Simulation summary

Zr₂Te₃Se, 2D form / MACE-MPA-0 (machine-learned potential) / enthalpy of mixing from the two-dimensional end members ZrSe₂ and ZrTe₂ of the same structure type: -2.978 meV/atom
ZrTeSe, 2D form / PW91 (remark: doubtful: it includes the strain energy of another functional's geometry) / enthalpy of mixing from the two-dimensional end members ZrSe₂ and ZrTe₂ of the same structure type: 7.163 meV/atom